BiSbS₃ (space group C2/m) by r2SCAN+rVV10 and r2SCAN => electron polaron coupling constant α 1.50, polaronic binding energy of a conduction electron 36 meV, electron effective mass including polaronic renormalisation 1.4 m_0, hole Fröhlich parameter αh 1.24, stabilisation energy of the hole polaron 29 meV, m_pol (holes) 0.75 m_0
Sr₂OI₂ (space group Ibam) by r2SCAN+rVV10 => average on-site force constant of Sr 94 N/m, average on-site force constant of O 122 N/m, average on-site force constant of I 40 N/m